DFT results

- beta-cristobalite silica (I-42d), -3% biaxial strain in the (001) plane: DFT-r2SCAN energy difference ΔE with respect to the unstrained lattice 4.320 meV/atom, mean biaxial stress (tension positive) -1.222 GPa
- rorisite (CaFCl) (P4/nmm), +1.5% biaxial strain in the (001) plane: DFT-r2SCAN energy difference ΔE with respect to the unstrained lattice 1.695 meV/atom, mean biaxial stress (tension positive) 1.185 GPa
- zinc-blende indium phosphide (F-43m), -0.5% uniaxial strain along [111]: DFT-PBEsol energy difference ΔE with respect to the unstrained lattice 0.252 meV/atom, longitudinal stress in uniaxial tension (+) or compression (−) -0.553 GPa
- cubic boron arsenide (F-43m), -2.25% uniaxial strain along [110], other dimensions held: DFT-r2SCAN energy difference ΔE with respect to the unstrained lattice 7.758 meV/atom, longitudinal stress in uniaxial tension (+) or compression (−) -8.142 GPa
- graphite (carbon) (P63/mmc), +1.2% biaxial strain in the (0001) plane: GFN1-xTB (tight binding) energy difference ΔE with respect to the unstrained lattice 11.14 meV/atom, mean biaxial stress (tension positive) 16.93 GPa
- rhombohedral GeSiC2 (R3m), +3% biaxial strain in the (0001) plane, other dimensions held: GFN1-xTB (tight binding) energy difference ΔE with respect to the unstrained lattice 27.70 meV/atom, mean biaxial stress (tension positive) 11.33 GPa
- zinc-blende aluminum arsenide, -0.5% uniaxial strain along [001]: GFN1-xTB (tight binding) energy difference ΔE with respect to the unstrained lattice 0.075 meV/atom, longitudinal stress in uniaxial tension (+) or compression (−) -0.230 GPa
- zinc-blende gallium arsenide (F-43m), +3% uniaxial strain along [001], other dimensions held: Tersoff (force field) energy difference ΔE with respect to the unstrained lattice 7.660 meV/atom, longitudinal stress in uniaxial tension (+) or compression (−) 3.567 GPa
- sphalerite zinc selenide, -2.4% uniaxial strain along [001], other dimensions held: PET-OMAD-S+D3(BJ) (machine-learned potential) energy difference ΔE with respect to the unstrained lattice 3.539 meV/atom, longitudinal stress in uniaxial tension (+) or compression (−) -2.220 GPa
- hcp rhenium (P63/mmc), +1.5% biaxial strain in the (10-10) plane: PET-MAD-S 1.6 (machine-learned potential) energy difference ΔE with respect to the unstrained lattice 9.990 meV/atom, mean biaxial stress (tension positive) 7.343 GPa
- zinc-blende cadmium telluride (F-43m), -1% uniaxial strain along [111]: Stillinger-Weber (force field) energy difference ΔE with respect to the unstrained lattice 0.474 meV/atom, longitudinal stress in uniaxial tension (+) or compression (−) -0.438 GPa
- rhombohedral Al4C3 (R-3m), +2.4% uniaxial strain along [0001], other dimensions held: DFT-r2SCAN energy difference ΔE with respect to the unstrained lattice 7.488 meV/atom, longitudinal stress in uniaxial tension (+) or compression (−) 8.689 GPa
- 2H-SiC (P63mc), -1.6% biaxial strain in the (11-20) plane: PBE+D4 energy difference ΔE with respect to the unstrained lattice 9.467 meV/atom, mean biaxial stress (tension positive) -9.231 GPa
- rock-salt barium sulfide, -1.6% biaxial strain in the (110) plane: CHGNet 0.3.0 (machine-learned potential) energy difference ΔE with respect to the unstrained lattice 2.787 meV/atom, mean biaxial stress (tension positive) -0.862 GPa
- Al (Fm-3m), +1.5% biaxial strain in the (001) plane: PET-MAD-S 1.6 (machine-learned potential) energy difference ΔE with respect to the unstrained lattice 2.068 meV/atom, mean biaxial stress (tension positive) 1.495 GPa
- rhombohedral germanium telluride, +3% biaxial strain in the (11-20) plane: RPBE energy difference ΔE with respect to the unstrained lattice 7.963 meV/atom, mean biaxial stress (tension positive) 1.363 GPa
- L12 Rh3Hf, -2.4% biaxial strain in the (001) plane: MACE-MPA-0 (machine-learned potential) energy difference ΔE with respect to the unstrained lattice 16.08 meV/atom, mean biaxial stress (tension positive) -7.296 GPa
- 2H-MoSSe, -1% biaxial strain in the (0001) plane: rev-vdW-DF2 energy difference ΔE with respect to the unstrained lattice 3.137 meV/atom, mean biaxial stress (tension positive) -2.511 GPa
- hexagonal YSeH (P-6m2), +2.4% uniaxial strain along [11-20], other dimensions held: optB86b-vdW energy difference ΔE with respect to the unstrained lattice 4.834 meV/atom, longitudinal stress in uniaxial tension (+) or compression (−) 3.931 GPa
- tetragonal Zn2MgO3 (I4/mmm), -2.25% uniaxial strain along [001]: PET-OMat-S (machine-learned potential) energy difference ΔE with respect to the unstrained lattice 2.480 meV/atom, longitudinal stress in uniaxial tension (+) or compression (−) -3.568 GPa
- rhombohedral Al2NP (R3m), -1.6% biaxial strain in the (0001) plane: PET-MAD-S 1.6+D3(BJ) (machine-learned potential) energy difference ΔE with respect to the unstrained lattice 5.488 meV/atom, mean biaxial stress (tension positive) -3.790 GPa
- rhombohedral antimony, +2% biaxial strain in the (0001) plane: SevenNet-0 (machine-learned potential) energy difference ΔE with respect to the unstrained lattice 4.420 meV/atom, mean biaxial stress (tension positive) 1.054 GPa
- tetragonal GaBP2 (P-4m2), -1.5% biaxial strain in the (001) plane, other dimensions held: rSCAN energy difference ΔE with respect to the unstrained lattice 6.445 meV/atom, mean biaxial stress (tension positive) -4.424 GPa
- tetragonal CaC2 (calcium carbide) (I4/mmm), +1.6% biaxial strain in the (100) plane: DFT-r2SCAN energy difference ΔE with respect to the unstrained lattice 4.124 meV/atom, mean biaxial stress (tension positive) 2.610 GPa
- hexagonal gallium nitride, +0.8% biaxial strain in the (11-20) plane: GFN1-xTB (tight binding) energy difference ΔE with respect to the unstrained lattice 1.021 meV/atom, mean biaxial stress (tension positive) 1.561 GPa
- tetragonal LiKSe (P4/nmm), +1.5% biaxial strain in the (110) plane: AM05 energy difference ΔE with respect to the unstrained lattice 1.532 meV/atom, mean biaxial stress (tension positive) 0.735 GPa
- antifluorite rubidium selenide (Fm-3m), -0.75% biaxial strain in the (001) plane: DFT (LDA) energy difference ΔE with respect to the unstrained lattice 0.447 meV/atom, mean biaxial stress (tension positive) -0.240 GPa
- tetragonal LaAlGe (lanthanum aluminum germanide) (I41md), +1.2% biaxial strain in the (001) plane: DFT-PBEsol energy difference ΔE with respect to the unstrained lattice 2.774 meV/atom, mean biaxial stress (tension positive) 1.537 GPa
- rock-salt zirconium nitride (Fm-3m), -0.75% biaxial strain in the (001) plane: PET-OMat-S (machine-learned potential) energy difference ΔE with respect to the unstrained lattice 2.304 meV/atom, mean biaxial stress (tension positive) -4.199 GPa
- tetragonal ZnMgO2 (P4/mmm), +2.4% biaxial strain in the (001) plane, other dimensions held: rigid-ion Morse (force field) energy difference ΔE with respect to the unstrained lattice 12.55 meV/atom, mean biaxial stress (tension positive) 8.336 GPa
- face-centered cubic palladium, +1.2% uniaxial strain along [001]: MEAM (force field) energy difference ΔE with respect to the unstrained lattice 0.556 meV/atom, longitudinal stress in uniaxial tension (+) or compression (−) 1.030 GPa
- omega-phase titanium, +1.5% shear strain between [11-20] and [0001]: PET-MAD-S 1.6 (machine-learned potential) energy difference ΔE with respect to the unstrained lattice 0.682 meV/atom, shearing stress 0.797 GPa